TlInCr2O8 [C2/m]
functional: DFT-r2SCAN
ΔEf: -1.75 eV/atom

tetragonal Fe4Pt [#87]
functional: DFT-r2SCAN
ΔEf: -0.17 eV/atom

orthorhombic YMg6Al [#38]
functional: DFT-r2SCAN
ΔEf: -0.03 eV/atom

triclinic Ca2FeWO6 [#2]
functional: r²SCAN+U
ΔEf: -2.65 eV/atom